{"formula": "Ga2PN", "sg": "P-4m2", "case": "atomic ordering with P222 symmetry", "xc": "PBEsol", "relative energy E_rel (reference: P-4m2 ordering) [meV per atom]": -0.030}
{"formula": "Pb2HfTiO6", "sg": "P4mm", "xc": "HSEsol", "computed direct band gap [eV]": 3.417}
{"formula": "ZnCd2WN4", "sg": "Pc", "case": "+0.75% biaxial strain in the (001) plane", "xc": "GLLB-SC", "computed direct band gap [eV]": 2.644}
{"formula": "ZrAl2PbO6", "sg": "I-42m", "xc": "PBEsol", "ΔEf [eV atom⁻¹]": -2.62}
{"formula": "Mo3ReS4Se4", "sg": "P3m1", "xc": "PBE+D3(BJ)", "volume [Å³/atom]": 18.3}
{"formula": "Pb2SSe", "sg": "R-3m", "case": "(10-10) in-plane biaxial strain of +2.4%, no out-of-plane cell relaxation", "xc": "PET-OMAD-S (machine-learned potential)", "strain energy Es [meV per atom]": 10.60, "mean in-plane stress σ∥ (positive = tensile) [GPa]": 2.479}
{"formula": "AuMn", "sg": "C2/m", "case": "-1.5% isotropic strain within the (100) plane", "xc": "PBEsol", "DOS within ~0.4 eV of EF [states/eV per atom]": 0.782, "highest spin moment of any atom [Bohr magnetons]": 3.429, "expt.": "unstrained AuMn (distorted CsCl type, P4/mmm): ordered moment 3.5 μB (for Mn)"}
{"formula": "Sr3Ge2As4", "sg": "P2_1/c", "case": "-1% isotropic strain within the (001) plane", "xc": "PBEsol", "strain energy Es [meV per atom]": 1.342, "mean in-plane stress σ∥ (positive = tensile) [GPa]": -0.777}